DFT results

- AgCdBeAlS4 (space group I-4, tetragonal), (103) surface: r²SCAN+rVV10 specific surface energy 0.75 J/m^2
- vanadium dioxide(M): r²SCAN+U E_form -2.46 eV/atom; vs experiment: formation enthalpy -341.1 kcal/mol for V2O4 (α, 298 K)
- TlCu3Al4O12 (space group Im-3, cubic), (110) surface: r²SCAN (remark: may be polar) specific surface energy 1.47 J/m^2
- Sr3Pt2Cu (space group Pnma, orthorhombic), (101) surface: r²SCAN specific surface energy 0.55 J/m^2
- NiCu2AgAuAl2 (space group P4/nmm, tetragonal): r²SCAN calculated density 9.49 g/cc, atomization energy per atom 4.00 eV/atom, D(EF) 0.27 per eV per atom
- Hf2Co3Ga (space group P6_3/mmc, hexagonal): r²SCAN shear modulus μ 79 GPa, modulus of elasticity 202 GPa
- LiMgNiScO4 (space group P4/mmm, tetragonal): r²SCAN+U calculated density 4.38 g/cc, E_compound − E_competing phases 63 meV/atom
- LaMgGe (space group P4/nmm, tetragonal), (112) surface: r²SCAN specific surface energy 0.91 J/m^2
- ThRh2Ge2 (space group I4/mmm, tetragonal): HSE06 cell volume per atom 17.9 Å³ per atom
- Sc3SbSe2 (space group C2/c): r²SCAN calculated bandgap 0.00 eV
- Ba7Ca8Ni(O2)16 (space group P1, triclinic): PBE0 E_form -1.83 eV/atom
- La3Pd15Bi2 (space group P6_3/mmc, hexagonal): r²SCAN cell volume per atom 18.1 Å³ per atom
- Al7Te8I5 (space group P1): r²SCAN+rVV10 net spin moment 0.00 μB/atom
- Lu2ReRu3 (space group P6_3/mmc, hexagonal), (11-22) surface: r²SCAN specific surface energy 2.25 J/m^2
- Ti3C (space group P-6m2, hexagonal): PBEsol net spin moment 0.00 μB/atom
- RbSr2GdSn12O16 (space group P1, triclinic): r²SCAN (remark: the magnetic order is undecided) net spin moment 0.22 μB/atom